PBEsol on HSE06 geometries run on 4H-carborundum, V_Si–Oᵢ, 4H polytype, charge -1, spin 1/2, on the hexagonal site of Si, about Cs symmetry, nucleus: C with 3 Si at 1.82 to 1.84 Å, with the most spin finished: carbon-13 contact hyperfine coupling = 89.8 MHz, axial component b of the carbon-13 hyperfine tensor (A∥ = a + 2b) = 48.7 MHz, local spin population from Voronoi analysis = 0.536 electrons
r2SCAN on HSE06 geometries run on cubic diamond (carbon), B_C–V_C, charge -1, spin 1, about C3v symmetry, nucleus: C with 4 C at 1.54 to 1.56 Å, 2.46 Å from the atom with the most spin, mean of 3 alike (remark: in a test radical the isotropic part was over 25% off the all-electron value) finished: carbon-13 contact hyperfine coupling = 14.9 MHz, axial component b of the carbon-13 hyperfine tensor (A∥ = a + 2b) = 2.00 MHz